Q: What does MACE-MPA-0 (machine-learned potential) give for B replacing C (site 3 of 6) in C6Nb3Si2Zr (P3m1, #156) (1 out of 18)?
A: The substitution energy E_sub is 1.1 eV.

Task: estimate the r²SCAN+rVV10 result for In replacing Cd in chalcopyrite As2CdSi (1 out of 8) (remark: doubtful: it includes the strain energy of another functional's geometry).
Answer: substitution energy E_sub 0.8 eV

Task: estimate the DFT-PBEsol result for La substituting for Y in Na3CaYSe4 (P-43m) (1 in 4).
Answer: substitution energy E_sub -0.4 eV

Task: estimate the MACE-MPA-0 (machine-learned potential) result for Ge replacing P in AlGaPSb (R3m, #160) (1 out of 7).
Answer: substitution energy E_sub 0.8 eV

Q: What does r²SCAN+D3(BJ) give for C substituting for N (site 1 of 2) in Sc2InN3 (Immm) (1 in 15) (remark: doubtful: it includes the strain energy of another functional's geometry)?
A: The substitution energy E_sub is 4.0 eV.

Q: What does vdW-DF-C09 give for P replacing S (site 2 of 2) in Mo2S2SeTe (P3m1, #156) (1 out of 8) (remark: doubtful: it includes the strain energy of another functional's geometry)?
A: The substitution energy E_sub is 1.6 eV.

Task: estimate the PET-OMat-S (machine-learned potential) result for In replacing Sn in Ba2O4Sn (I4/mmm, #139) (1 out of 5).
Answer: substitution energy E_sub 1.7 eV

Q: What does DFT-PBE give for Br replacing Te in BaCCd2Te (P3m1, #156) (1 out of 6)?
A: The substitution energy E_sub is -0.3 eV.

Q: What does DFT (LDA) give for Bi replacing Ge in AlGeKO4 (P31c, #159) (1 out of 6) (remark: doubtful: it includes the strain energy of another functional's geometry)?
A: The substitution energy E_sub is 4.9 eV.

Q: What does r²SCAN+D3(BJ) give for Si replacing Sb in GaMg6Sb (Pmm2, #25) (1 out of 4) (remark: doubtful: it includes the strain energy of another functional's geometry)?
A: The substitution energy E_sub is 0.7 eV.

Task: estimate the DFT-PBE result for P substituting for C (next to 6 Ti) in NbTi3C4 (R-3m) (1 in 16).
Answer: substitution energy E_sub 0.9 eV

Q: What does PBE+D3(BJ) give for Al replacing Sn in SnTe4Ti (P3m1, #156) (1 out of 4)?
A: The substitution energy E_sub is -0.7 eV.